With HSE06, we obtain for NbTiN (P4/nmm) a volume of 12.8 Å³/atom.